DFT results

Fe2 Mn1 Ni3 Pd3 (R32, no. 155) was studied in DFT-LDA, where its total magnetic moment per atom equals 1.36 Bohr magnetons per atom. Within HSE06 hybrid DFT, a neutral molybdenum antisite on the tantalum site (Mo(Ta)) (next to 1 Mo, 2 Ta and 5 W) in Mo1 Ta2 W4 (Cm, no. 8) (28-atom simulation cell) is found to have an electronic DOS in a window of about ±0.4 eV centered on the Fermi energy of 0.337 states/eV per atom. Within GGA-PBEsol, Au1 Ba2 N2 (C2/c, no. 15) is found to have a ΔHf of -0.62 eV per atom. The (100) surface of WRu3 (I4/mmm) (7.6 Å film) was studied in optB88-vdW, where its electronic DOS in a window of about ±0.2 eV centered on the Fermi energy equals 1.214 states/eV per atom. Pt5In3 (Pbam) was studied in GGA-PBEsol, where its electronic DOS in a window of about ±0.4 eV centered on the Fermi energy equals 0.324 states/eV per atom, its Hill-averaged shear modulus GH equals 48.15 GPa, its VRH-averaged elastic modulus E equals 133.2 GPa, its frequency of the highest optical mode at Γ in the computed cell equals 189.0 cm^-1, its Poisson's ratio νH in the Hill approximation equals 0.384 and its longitudinal acoustic velocity (polycrystalline average) equals 3.935 km/s. A sheet of SrH2S2 (P-3m1) (2 layers) was studied in rVV10, where its theoretical energy band gap equals 3.54 eV. An arsenic dopant on a molybdenum site (As(Mo)) (site 1 of 2) in MoN (molybdenum mononitride) (P6_3/mmc, no. 194) (1 in every 16 substituted) was studied in r2SCAN meta-GGA, where its electronic DOS in a window of about ±0.4 eV centered on the Fermi energy equals 0.364 states/eV per atom. Within SCAN+rVV10, the (100) surface of ZrSi2 (Cmcm) (9.2 Å film) is found to have a WF of 4.54 eV. Experiment gives ZrSi2 (Cmcm) a work function of 3.8 eV (298 K). Within HSE06 hybrid DFT, Li substituting for In in rock-salt InSe (Fm-3m) (1 in 16) (remark: doubtful: it includes the strain energy of another functional's geometry) is found to have a ΔE_sub of -1.75 eV. Sc2Pt4Zn3 (C2/m) was studied in PET-OMat-S (machine-learned potential), where its Hill-averaged shear modulus GH equals 47.90 GPa, its VRH-averaged elastic modulus E equals 129.2 GPa, its Poisson's ratio νH in the Hill approximation equals 0.348, its longitudinal acoustic velocity (polycrystalline average) equals 4.083 km/s, its shear sound speed (polycrystalline) equals 1.970 km/s and its Debye temperature ΘD from the average sound velocity equals 261.9 K. A (100)-oriented surface of Cl2 Cs1 Li1 (P4/nmm, no. 129) (thickness t = 12.1 Å) was studied in HISS, where its ionization energy equals 7.63 eV. A (010)-oriented surface of Ag2 Si1 Te3 (Imm2, no. 44) (thickness t = 12.9 Å) was studied in mBEEF (remark: doubtful: it includes the strain energy of another functional's geometry), where its surface energy σ equals 0.14 J/m^2. Within r2SCAN+SOC, Ca1 Ir1 Zn2 (Cmcm, no. 63) is found to have an electronic DOS in a window of about ±0.4 eV centered on the Fermi energy of 0.448 states/eV per atom. Within PET-OMat-S (machine-learned potential), BaSr3V2O8 (Amm2) is found to have a Hill-averaged shear modulus GH of 57.15 GPa, a VRH-averaged elastic modulus E of 145.7 GPa, a frequency of the highest optical mode at Γ in the computed cell of 806.1 cm^-1, a mixing energy relative to Sr2VO4 and Ba2VO4 in the I4/mmm structure of 13.73 meV/atom, a Poisson's ratio νH in the Hill approximation of 0.275 and a longitudinal acoustic velocity (polycrystalline average) of 5.947 km/s. A (010)-oriented surface of Ba3 Ge2 In2 (Immm, no. 71) (thickness t = 10.1 Å) was studied in r2SCAN meta-GGA, where its electronic DOS in a window of about ±0.2 eV centered on the Fermi energy equals 0.625 states/eV per atom. Within HSE06+D3, a two-dimensional crystal of Hf2 S5 Se1 Ti1 (Cm, no. 8) (layer count 1) is found to have an avg. NN distance rNN of 2.487 Å, a z_max − z_min of the atomic positions of 3.055 Å, a unit-cell parameter a of 3.574 Å and a lattice constant b of 18.55 Å. Within HSE06 hybrid DFT, Na substituting for Ta in TaPd (P4/nmm) (1 in 16) is found to have an electronic DOS in a window of about ±0.4 eV centered on the Fermi energy of 0.346 states/eV per atom. Cl substituting for Br (next to 2 K, 3 Rb and 1 Tl) in Rb2KTlBr4 (P2/m) (1 in 16) was studied in LC-ωPBE, where its theoretical maximum gap around the Fermi energy equals 9.387 eV and its theoretical gap between the highest occupied and lowest unoccupied levels equals 9.387 eV. Within DFT-LDA, a (100)-oriented surface of Au1 Ni2 Zn1 (Pmmn, no. 59) (thickness t = 10.6 Å) (remark: doubtful) is found to have a WF of 5.05 eV. Within HSE06 hybrid DFT, a (11-20)-oriented surface of Ag2 Ga1 Sc4 Zn1 (R-3m, no. 166) (thickness t = 7.1 Å) is found to have a WF of 3.90 eV. Within HSE06+D3(BJ), Sc substituting for Mo in WMoS2Te2 (P21/m) (1 in 4) is found to have a ΔE_sub of -1.40 eV. Within r2SCAN+D3(BJ), a neutral gallium antisite on the zinc site (Ga(Zn)) (site 1 of 3) in Ga3 Ge1 Sr2 Zn4 (C222, no. 21) (vs. pure elements, 30 atoms/cell) is found to have an E_f of -0.39 eV. Within HSE12, a (11-20)-oriented surface of Be6 Ni1 Zn1 (R-3m, no. 166) (thickness t = 5.5 Å) is found to have a WF of 5.06 eV. Within r2SCAN meta-GGA, a neutral F vacancy (3-fold site) in KCd2F5 (Immm) (32-atom cell, from the pure elements) is found to have an E_f of 5.16 eV. TaNbCo3Al3 (P4mm) was studied in GGA-PBEsol, where its electronic DOS in a window of about ±0.4 eV centered on the Fermi energy equals 0.827 states/eV per atom. Cl2 I2 Na2 Sn1 (Cmmm, no. 65) was studied in GGA-PBEsol, where its theoretical energy band gap equals 1.97 eV. Within r2SCAN+rVV10, a neutral tellurium antisite on the tungsten site (Te(W)) in Mo1 Se3 Te1 W1 (P-6m2, no. 187) (48-atom simulation cell) (remark: doubtful: the moment doesn't fit the electron count, so bands are partly filled on this k-mesh) is found to have a total spin moment per cell of 1.151 μ_B and a maximum atom-resolved spin moment of 0.483 μ_B. P substituting for N in MnN (I4/mmm) (1 in 16) was studied in GGA-PBEsol, where its electronic DOS in a window of about ±0.4 eV centered on the Fermi energy equals 0.549 states/eV per atom, its spin polarization ratio near the Fermi energy equals -0.33 % and its maximum atom-resolved spin moment equals 2.876 μ_B. Cl substituting for F (site 1 of 5) in NaZr2TiF11 (C2/m) (1 in 22) was studied in HISS, where its theoretical maximum gap around the Fermi energy equals 4.116 eV, its theoretical gap between the highest occupied and lowest unoccupied levels equals 2.748 eV, its total spin moment per cell equals 4 μ_B and its maximum atom-resolved spin moment equals 1.551 μ_B. A neutral zinc antisite on the palladium site (Zn(Pd)) in Ni1 Pd2 Zn1 (P4/mmm, no. 123) (32-atom simulation cell) was studied in GGA-PBEsol, where its electronic DOS in a window of about ±0.4 eV centered on the Fermi energy equals 0.923 states/eV per atom. Al5 As3 P1 Sb1 (Cm, no. 8) was studied in GGA-PBEsol, where its mean atomic volume equals 23.5 Å^3/atom. Within HSE06 hybrid DFT, the (11-20) surface of TaWCN (P-6m2) (4.4 Å film) is found to have an electronic DOS in a window of about ±0.2 eV centered on the Fermi energy of 0.553 states/eV per atom.